Calculated properties

## BaTe3O7 in P21/c
r²SCAN results
√⟨u²⟩ per Cartesian component for Ba at 298 K: 0.123 angstrom
√⟨u²⟩ per Cartesian component for Te at 298 K: 0.099 angstrom
√⟨u²⟩ per Cartesian component for O at 298 K: 0.127 angstrom

## tetragonal PbTiO3
r²SCAN results
√⟨u²⟩ per Cartesian component for Pb at 298 K: 0.090 angstrom
√⟨u²⟩ per Cartesian component for Ti at 298 K: 0.070 angstrom
√⟨u²⟩ per Cartesian component for O at 298 K: 0.092 angstrom

## CuGaTeSe in #24
r²SCAN+rVV10 results
√⟨u²⟩ per Cartesian component for Cu at 298 K: 0.128 angstrom
√⟨u²⟩ per Cartesian component for Ga at 298 K: 0.105 angstrom
√⟨u²⟩ per Cartesian component for Te at 298 K: 0.099 angstrom
√⟨u²⟩ per Cartesian component for Se at 298 K: 0.100 angstrom

## Zr6C3N2 in C2/m
r²SCAN results
√⟨u²⟩ per Cartesian component for Zr at 298 K: 0.052 angstrom
√⟨u²⟩ per Cartesian component for C at 298 K: 0.062 angstrom
√⟨u²⟩ per Cartesian component for N at 298 K: 0.063 angstrom

## Li2ZnGeO4 in #31
r²SCAN results
√⟨u²⟩ per Cartesian component for Li at 298 K: 0.102 angstrom
√⟨u²⟩ per Cartesian component for Zn at 298 K: 0.085 angstrom
√⟨u²⟩ per Cartesian component for Ge at 298 K: 0.070 angstrom
√⟨u²⟩ per Cartesian component for O at 298 K: 0.083 angstrom

## BaCu3O4 in Cmmm
r²SCAN results
√⟨u²⟩ per Cartesian component for Ba at 298 K: 0.093 angstrom
√⟨u²⟩ per Cartesian component for Cu at 298 K: 0.088 angstrom
√⟨u²⟩ per Cartesian component for O at 298 K: 0.107 angstrom

## YWO4 in #5
r²SCAN+U results
√⟨u²⟩ per Cartesian component for Y at 298 K: 0.065 angstrom
√⟨u²⟩ per Cartesian component for W at 298 K: 0.058 angstrom
√⟨u²⟩ per Cartesian component for O at 298 K: 0.077 angstrom

## L10 MnGa
r²SCAN results
√⟨u²⟩ per Cartesian component for Mn at 298 K: 0.079 angstrom
√⟨u²⟩ per Cartesian component for Ga at 298 K: 0.077 angstrom

## YbCuAl2 in #166
r²SCAN results
√⟨u²⟩ per Cartesian component for Yb at 298 K: 0.083 angstrom
√⟨u²⟩ per Cartesian component for Cu at 298 K: 0.103 angstrom
√⟨u²⟩ per Cartesian component for Al at 298 K: 0.084 angstrom

## Rb2S in #62
r²SCAN+rVV10 results
√⟨u²⟩ per Cartesian component for Rb at 298 K: 0.174 angstrom
√⟨u²⟩ per Cartesian component for S at 298 K: 0.161 angstrom

## K2NaInCl6 in P21/c
r²SCAN+rVV10 results
√⟨u²⟩ per Cartesian component for K at 298 K: 0.180 angstrom
√⟨u²⟩ per Cartesian component for Na at 298 K: 0.151 angstrom
√⟨u²⟩ per Cartesian component for In at 298 K: 0.121 angstrom
√⟨u²⟩ per Cartesian component for Cl at 298 K: 0.164 angstrom

## GdY7O12 in #24
r²SCAN results
√⟨u²⟩ per Cartesian component for Gd at 298 K: 0.062 angstrom
√⟨u²⟩ per Cartesian component for Y at 298 K: 0.063 angstrom
√⟨u²⟩ per Cartesian component for O at 298 K: 0.075 angstrom

## A-type Ce2O3
r²SCAN+U results
√⟨u²⟩ per Cartesian component for Ce at 298 K: 0.076 angstrom
√⟨u²⟩ per Cartesian component for O at 298 K: 0.099 angstrom

## MoF5 in Pbcm
r²SCAN+U+rVV10 results
√⟨u²⟩ per Cartesian component for Mo at 298 K: 0.139 angstrom
√⟨u²⟩ per Cartesian component for F at 298 K: 0.190 angstrom

## moskvinite-(Y) (KNa2YSi6O15)
r²SCAN results
√⟨u²⟩ per Cartesian component for K at 298 K: 0.168 angstrom
√⟨u²⟩ per Cartesian component for Na at 298 K: 0.116 angstrom
√⟨u²⟩ per Cartesian component for Y at 298 K: 0.071 angstrom
√⟨u²⟩ per Cartesian component for Si at 298 K: 0.078 angstrom
√⟨u²⟩ per Cartesian component for O at 298 K: 0.103 angstrom

## SrMnSeO6 in P312
r²SCAN+U results
√⟨u²⟩ per Cartesian component for Sr at 298 K: 0.083 angstrom
√⟨u²⟩ per Cartesian component for Mn at 298 K: 0.064 angstrom
√⟨u²⟩ per Cartesian component for Se at 298 K: 0.061 angstrom
√⟨u²⟩ per Cartesian component for O at 298 K: 0.082 angstrom

## K2SrP4O12 in #82
r²SCAN results
√⟨u²⟩ per Cartesian component for K at 298 K: 0.152 angstrom
√⟨u²⟩ per Cartesian component for Sr at 298 K: 0.091 angstrom
√⟨u²⟩ per Cartesian component for P at 298 K: 0.090 angstrom
√⟨u²⟩ per Cartesian component for O at 298 K: 0.112 angstrom

## RbK(NO3)2 in #15
r²SCAN results
√⟨u²⟩ per Cartesian component for Rb at 298 K: 0.182 angstrom
√⟨u²⟩ per Cartesian component for K at 298 K: 0.173 angstrom
√⟨u²⟩ per Cartesian component for N at 298 K: 0.177 angstrom
√⟨u²⟩ per Cartesian component for O at 298 K: 0.216 angstrom

## K2CaMgSb2 in #115
r²SCAN+rVV10 results
√⟨u²⟩ per Cartesian component for K at 298 K: 0.165 angstrom
√⟨u²⟩ per Cartesian component for Ca at 298 K: 0.116 angstrom
√⟨u²⟩ per Cartesian component for Mg at 298 K: 0.125 angstrom
√⟨u²⟩ per Cartesian component for Sb at 298 K: 0.117 angstrom

## FeNbO4 in #12
r²SCAN+U results
√⟨u²⟩ per Cartesian component for Fe at 298 K: 0.067 angstrom
√⟨u²⟩ per Cartesian component for Nb at 298 K: 0.060 angstrom
√⟨u²⟩ per Cartesian component for O at 298 K: 0.087 angstrom

## ZnPtTeO6 in P-31c
r²SCAN results
√⟨u²⟩ per Cartesian component for Zn at 298 K: 0.085 angstrom
√⟨u²⟩ per Cartesian component for Pt at 298 K: 0.054 angstrom
√⟨u²⟩ per Cartesian component for Te at 298 K: 0.056 angstrom
√⟨u²⟩ per Cartesian component for O at 298 K: 0.074 angstrom

## Cs4CaNi3F12 in #166
r²SCAN+U results
√⟨u²⟩ per Cartesian component for Cs at 298 K: 0.117 angstrom
√⟨u²⟩ per Cartesian component for Ca at 298 K: 0.086 angstrom
√⟨u²⟩ per Cartesian component for Ni at 298 K: 0.087 angstrom
√⟨u²⟩ per Cartesian component for F at 298 K: 0.117 angstrom

## Rb2Nb6VCl18 in #148
r²SCAN+U results
√⟨u²⟩ per Cartesian component for Rb at 298 K: 0.165 angstrom
√⟨u²⟩ per Cartesian component for Nb at 298 K: 0.085 angstrom
√⟨u²⟩ per Cartesian component for V at 298 K: 0.095 angstrom
√⟨u²⟩ per Cartesian component for Cl at 298 K: 0.113 angstrom

## Sr2Cu3O4Br2 in I4/mmm
r²SCAN results
√⟨u²⟩ per Cartesian component for Sr at 298 K: 0.098 angstrom
√⟨u²⟩ per Cartesian component for Cu at 298 K: 0.092 angstrom
√⟨u²⟩ per Cartesian component for O at 298 K: 0.104 angstrom
√⟨u²⟩ per Cartesian component for Br at 298 K: 0.121 angstrom

## CrPSe2S2 in #12
r²SCAN+rVV10 results
√⟨u²⟩ per Cartesian component for Cr at 298 K: 0.095 angstrom
√⟨u²⟩ per Cartesian component for P at 298 K: 0.097 angstrom
√⟨u²⟩ per Cartesian component for Se at 298 K: 0.099 angstrom
√⟨u²⟩ per Cartesian component for S at 298 K: 0.116 angstrom

## BaAsSe3 in #14
r²SCAN+rVV10 results
√⟨u²⟩ per Cartesian component for Ba at 298 K: 0.138 angstrom
√⟨u²⟩ per Cartesian component for As at 298 K: 0.120 angstrom
√⟨u²⟩ per Cartesian component for Se at 298 K: 0.139 angstrom

## Ca2Cr2O7 in #2
r²SCAN+U results
√⟨u²⟩ per Cartesian component for Ca at 298 K: 0.099 angstrom
√⟨u²⟩ per Cartesian component for Cr at 298 K: 0.074 angstrom
√⟨u²⟩ per Cartesian component for O at 298 K: 0.103 angstrom

## CH3KN2O in #61
r²SCAN+rVV10 results
√⟨u²⟩ per Cartesian component for K at 298 K: 0.148 angstrom
√⟨u²⟩ per Cartesian component for C at 298 K: 0.123 angstrom
√⟨u²⟩ per Cartesian component for O at 298 K: 0.144 angstrom
√⟨u²⟩ per Cartesian component for N at 298 K: 0.146 angstrom
√⟨u²⟩ per Cartesian component for H at 298 K: 0.188 angstrom

## Zn2GeSiN4 in #121
r²SCAN results
√⟨u²⟩ per Cartesian component for Zn at 298 K: 0.067 angstrom
√⟨u²⟩ per Cartesian component for Ge at 298 K: 0.054 angstrom
√⟨u²⟩ per Cartesian component for Si at 298 K: 0.054 angstrom
√⟨u²⟩ per Cartesian component for N at 298 K: 0.061 angstrom

## CsSmS2 in #166
r²SCAN+rVV10 results
√⟨u²⟩ per Cartesian component for Cs at 298 K: 0.128 angstrom
√⟨u²⟩ per Cartesian component for Sm at 298 K: 0.088 angstrom
√⟨u²⟩ per Cartesian component for S at 298 K: 0.095 angstrom

## Th2S3-type Ti2O3
r²SCAN+U results
√⟨u²⟩ per Cartesian component for Ti at 298 K: 0.055 angstrom
√⟨u²⟩ per Cartesian component for O at 298 K: 0.062 angstrom

## NaTlNiF6 in #163
r²SCAN+U results
√⟨u²⟩ per Cartesian component for Na at 298 K: 0.124 angstrom
√⟨u²⟩ per Cartesian component for Tl at 298 K: 0.115 angstrom
√⟨u²⟩ per Cartesian component for Ni at 298 K: 0.102 angstrom
√⟨u²⟩ per Cartesian component for F at 298 K: 0.130 angstrom